Simulation summary

GaAuNi2 (P4/mmm, tetragonal), Ge atom occupying a Ga lattice site (Ge_Ga), substituted fraction x = 1/8
functional: r²SCAN
energy of substitution: 0.52 eV

Ni3ZnC (Pm-3m)
functional: r²SCAN
average DOS within approximately ±0.4 eV of the Fermi level: 0.680 states/eV per atom

Al4In2As3Sb3 (P3m1, trigonal), Bi atom occupying a Sb lattice site (Bi_Sb) (site 3 of 3), substituted fraction x = 1/12
functional: PBEsol
energy of substitution: 0.49 eV

ordered In0.5GaAl0.5O3 (R-3, rhombohedral)
functional: HSE06
length of lattice vector a: 5.156 Å
cell parameter along the c axis: 13.64 Å
crystallographic density D_x: 5.982 g/cm³
average nearest-neighbor distance: 1.928 Å
shortest nearest-neighbor distance: 1.899 Å